Simulation summary

DFT (r2SCAN) gives Sr2Ni4SbAs3 (space group P-4m2, tetragonal) (remark: metallic, and in good metals electrons carry most of the heat) a Pugh ratio (K/G) of 2.29, a compressional wave velocity of 4.68 km/s, a transverse sound velocity of 2.46 km/s, an average sound velocity of 2.75 km/s, a ΘD of 312 K and a theoretical minimum κL of 0.78 W/m·K.
DFT (r2SCAN) gives MgZn6Al2 (space group Immm, orthorhombic) a density of states at the Fermi level of 0.28 per eV per atom.